Simulation summary

crystal, space group, functional, result
Mn1 O3 Rb3, P2₁/c, r2SCAN+U shifted to the HSE06 gap, RI (long-wavelength limit) 1.78; high-frequency dielectric constant 3.18; 589 nm refractive index 1.84; optical birefringence (λ → ∞) 0.129; birefringence value (Δn) at λ = 589 nm 0.163; V_d 16
Ca1 K8 Po6, I4̄2m, r2SCAN+rVV10, average Bader volume of K 23.4 Å3; average Bader volume of Ca 18.5 Å3; average Bader volume of Po 63.9 Å3
Nb2PdAu, P4/mmm, r2SCAN, DOS at E_F 0.63 per eV per atom
Cr3 Fe2 Li4 O16 Ti3, P1, r2SCAN+U, calculated lowest direct bandgap 0.51 eV
Ir2 Sn2 Zn1, Immm, r2SCAN, energy width ΔE of the hyperbolic window 0.00 eV; mean imaginary part of the interband dielectric function from 800 to 2500 nm 30
Co1 Pt1 V1, Cmcm, r2SCAN, average V Bader charge 1.19 e; average Co Bader charge -0.04 e; average Pt Bader charge -1.15 e
F7 K2 Pu1, C2/c, r2SCAN+U, enthalpy of formation -3.32 eV atom⁻¹
O6 P1 Pb1 V1, P2₁/c, r2SCAN, VB1–VB2 splitting 0.00 eV